DFT results

NiCo2Si6 (C2/m), Immm-type ordering
functional: r2SCAN meta-GGA
calculated energy gap: 0.00 eV

rocksalt vanadium nitride
functional: DFT (PBEsol)
ρ: 6.369 g/cm^3
nearest-neighbor distance averaged over all atoms: 2.038 Å
a-axis lattice constant: 4.076 Å
average V-site bond length (6 nearest neighbors): 2.038 Å
expt.: density 6080 kg/m³ (cubic), a = 4.129 Å (fcc)

zinc silicon nitride (P3m1), external pressure of 3 GPa
functional: GW (G0W0@PBE)
calculated energy gap: 1.86 eV

In4PAs3 (R3m)
functional: PET-OMat-S+D3(BJ) (machine-learned potential)
enthalpy of formation: -0.17 eV atom⁻¹

half-Heusler BiPtLu (F-43m)
functional: DFT (PBE)
density of states within about 0.2 eV of the Fermi energy: 0.080 states/eV per atom

Ru2TiTa (P4/mmm), under +3% shear between [110] and [001]
functional: DFT (PBE)
calculated energy gap: 0.00 eV

Sc3AlN4 (C2/m), -2.4% biaxial strain in the (001) plane
functional: PET-OMat-S (machine-learned potential)
volume per atom: 10.5 A^3/atom

Sn4Ge3 (C2/m), +2.4% isotropic strain within the (010) plane
functional: DFT (PBE)
volume per atom: 25.6 A^3/atom